| formula | space group | system | theory | remark | result |
|---|---|---|---|---|---|
| scrutinyite (lead dioxide) | - | P replacing O, 1 in 16 | GAM | - | substitution energy E_sub 1.1 eV |
| AgSr₂Ge₂ | No. 12 | - | HISS | - | density of states N(E) averaged over approximately EF ± 0.2 eV 0.320 states/eV per atom |
| SC16 gallium arsenide | No. 205 | Li replacing Ga, 1 in 32 | PBEsol | - | substitution energy E_sub 0.2 eV |
| PdBaSbO₆ | No. 149 | - | r2SCAN | - | lowest optical-branch frequency at the BZ center (negative for an imaginary mode) 89.79 cm^-1 |
| SnCdNa₂O₄ | No. 10 | neutral vacancy on the O sublattice (next to 1 Cd, 3 Na and 2 Sn), 32-atom cell | HSE06 | - | calculated maximum gap around the Fermi energy 1.989 eV; calculated highest occupied to lowest unoccupied eigenvalue gap 1.989 eV |
| PdPt₂Co | No. 123 | Au replacing Pd, 1 in 8 | r2SCAN | - | a-axis lattice constant 2.724 angstrom; unit-cell edge length c 7.709 angstrom; average distance from the impurity site to the 12 nearest atoms 2.811 angstrom; lattice volume change on a per-atom basis 0.611 % |
| Cr₄GeSe₈ | No. 216 | neutral Se self-interstitial, 26-atom cell | LDA | - | density of states N(E) averaged over approximately EF ± 0.4 eV 0.336 states/eV per atom; spin polarisation of the electronic states near the Fermi level 59.84 %; total magnetic moment per cell 21.63 Bohr magnetons; largest atomic spin magnetic moment 3.224 Bohr magnetons |
| GaCu₂PtSc₄ | No. 166 | Zr replacing Sc (14-fold site), 1 in 16 | PET-OMAD-S (machine-learned potential) | - | substitution energy E_sub 0.4 eV |
| PtIr₂ | No. 63 | - | PET-OMat-S (machine-learned potential) | - | mean atomic volume 15 Å³/atom |
| (001)-oriented AlAu surface | No. 129 | 15.8 Å film | r2SCAN | - | density of states N(E) averaged over approximately EF ± 0.2 eV 0.227 states/eV per atom |
| (001)-oriented Ga₂Sr₅ surface | No. 15 | 8.1 Å film | PBEsol | - | density of states N(E) averaged over approximately EF ± 0.2 eV 1.218 states/eV per atom |
| MgTa2Se2S2 | Pnnm | - | PBEsol | - | mean atomic volume 19 Å³/atom |
| 4Hb-tantalum diselenide | - | Bi replacing Ta (site 1 of 2), 1 in 16 | BEEF-vdW | doubtful: the cells may differ in a second way, such as a distortion that only some of them made, so their differences needn't come from the stated change | density of states N(E) averaged over approximately EF ± 0.4 eV 0.522 states/eV per atom |
| Sc₆As₅Se | No. 12 | neutral Se-on-As antisite (site 3 of 3), 36-atom cell | r2SCAN | - | average nearest-neighbor outward relaxation at the defect site 0.055 angstrom; greatest distance moved by any host atom 0.058 angstrom |
| TbPo | No. 225 | - | r2SCAN | - | calculated band gap Eg 0.0 eV |
| Ga₂Cu₂MgSr | No. 164 | - | PBEsol | - | calculated band gap Eg 0.0 eV |
| (11-20)-oriented Zn₂HgS₃ surface | No. 156 | 9.7 Å film | HISS | - | calculated band gap Eg 2.9 eV |
| chalcopyrite AgAlSe2 | I-42d | Li substituting for Ag, 1 in 8 | PBEsol | - | substitution energy E_sub -2.0 eV |
| (10-10)-oriented AuNiPd₂ surface | No. 166 | 4.8 Å film | r2SCAN | - | density of states N(E) averaged over approximately EF ± 0.2 eV 0.661 states/eV per atom; spin polarisation of the electronic states near the Fermi level -45.36 %; largest atomic spin magnetic moment 1.141 Bohr magnetons |
| (10-11)-oriented Ag₆Pt₇ surface | No. 166 | 4.5 Å film | PBEsol | - | calculated band gap Eg 0.0 eV |
| ZrHf₂N₂ | No. 160 | - | vdW-DF2 | - | density of states N(E) averaged over approximately EF ± 0.4 eV 0.624 states/eV per atom |
| WSTe | No. 160 | 2D sheet, 4 layers | MGGAC | - | harmonic average of the effective mass of holes over crystal directions 0.616 m_e |
| AlGaNP | No. 115 | C replacing N, 1 in 8 | r2SCAN-L | doubtful: it includes the strain energy of another functional's geometry | substitution energy E_sub 2.3 eV |
| NiCo₄Ru | No. 38 | - | PBEsol | - | density of states N(E) averaged over approximately EF ± 0.2 eV 1.144 states/eV per atom; spin polarisation of the electronic states near the Fermi level -15.83 %; G_Hill 124.4 GPa; E_Hill 320.5 GPa; largest atomic spin magnetic moment 1.736 Bohr magnetons; Poisson's ratio (Voigt–Reuss–Hill average) 0.288 |